Computed values

Crystal & Space group & Case & Functional & Remark & Computed band gap [eV] & experiment \\
\hline
FrTlCl3 & - & (110) film, about 8 Å thick, with F for the outermost Cl & HSE06 & - & 3.1 & - \\
In$_{2}$ZrSe$_{3}$ & P2$_{1}$/m, No. 11 & 2D slab, 1-layer & r2SCAN+rVV10+SOC & - & 0.3 & - \\
EuCrO$_{3}$(100) & Pnma, No. 62 & thickness t = 8.1 Å & HSE06 & not the ground state; doubtful & 0.9 & - \\
Ag$_{6}$NbSbSe$_{6}$Te$_{2}$ & R3m, No. 160 & - & PBEsol & - & 0.2 & - \\
Ir$_{4}$Cu(101) & I4/m, No. 87 & thickness t = 12.8 Å & HSE06 & - & 0.0 & - \\
RbInPo(001) & Cmcm, No. 63 & thickness t = 11.0 Å & HSEsol & - & 0.9 & - \\
ordered Cr$_{2}$In$_{0.5}$Al$_{0.5}$C & P-6m2, No. 187 & - & LDA & - & 0.0 & - \\
Mg$_{2}$Y$_{3}$Au$_{3}$Zn & Amm2, No. 38 & - & HSE06 & - & 0.0 & - \\
Ti$_{2}$PtSiGe & Pmc2$_{1}$, No. 26 & - & BLYP & - & 0.0 & - \\
FeCo$_{5}$Ga$_{4}$(110) & P4/mmm, No. 123 & thickness t = 4.0 Å & r2SCAN & - & 0.0 & - \\
KCNS & Pbcm & (010) surface, 9.9 Å film & revTPSS & - & 4.4 & - \\
NaMgCuF6 & P312 & - & HSE06 & - & 4.2 & - \\
CaLa2P & R-3m & (11-20) surface, 8.0 Å film & HISS+SOC & - & 0.0 & - \\
avogadrite (KBF$_{4}$) & - & (100) surface plane, thickness t = 4.3 Å & HISS & - & 10.6 & - \\
CoB & Cmcm, No. 63 & - & HSEsol & - & 0.0 & CoB (Pnma): band gap = 0 eV (a metal, no gap) \\
stibnite Sb$_{2}$S$_{3}$ & Pnma, No. 62 & 2D slab, 1-layer & HSE06@PBE & - & 2.0 & bulk Sb2S3 (orthorhombic, Pnma): band gap = 1.7 eV (300 K) \\
NaPbIrH$_{6}$ & F-43m, No. 216 & - & GW (G0W0 from PBE) & - & 3.0 & - \\
TaRh$_{2}$ & Cmmm, No. 65 & - & HSE06 & - & 0.0 & - \\
Pt4SnGe3Se4 & P1 & - & r2SCAN0 & - & 1.7 & - \\
InGa2P2Sb & Cm & (010) surface, 4.1 Å film & PBEsol & - & 1.6 & - \\
ordered SnSe$_{1.5}$Te$_{0.5}$ & Pmn2$_{1}$, No. 31 & 2D slab, 1-layer & LDA & - & 0.0 & - \\
GaAl$_{3}$BAs$_{5}$(100) & Imm2, No. 44 & thickness t = 7.7 Å & HSE12s & - & 1.1 & - \\
Y$_{3}$NiIn$_{2}$Ga$_{3}$(10-10) & P-62m, No. 189 & thickness t = 18.4 Å & r2SCAN+rVV10 & - & 0.0 & - \\
SrAgCu2Sb2 & P-3m1 & (10-10) surface, 15.2 Å film & PBEsol & - & 0.0 & - \\
InGa$_{5}$Te$_{4}$S$_{2}$ & Cm, No. 8 & - & PBEsol+D3(BJ) & - & 1.0 & - \\
KRhSeS & C2/m, No. 12 & - & PBEsol & - & 0.8 & - \\
Ti3Ir2NiInAl2 & Amm2 & (010) surface, 18.7 Å film & HSE06 & - & 0.0 & - \\
IrGe(110) & Pnma, No. 62 & thickness t = 4.5 Å & HSE06 & - & 0.0 & bulk IrGe (B13, MnP type, Pnma): band gap = 0 eV (a metal, no gap) \\
CoPt$_{2}$ & I4/mmm, No. 139 & - & LDA+SOC & - & 0.0 & - \\
ordered ScPtGa$_{1.5}$Al$_{0.5}$(010) & Cm, No. 8 & thickness t = 10.5 Å & HSE06 & - & 0.0 & - \\
Li$_{2}$NbVSe$_{4}$(11-20) & P-6m2, No. 187 & thickness t = 6.8 Å & r2SCAN & - & 0.0 & - \\
B2 CaPd(110) & - & thickness t = 14.7 Å & HISS & - & 0.0 & - \\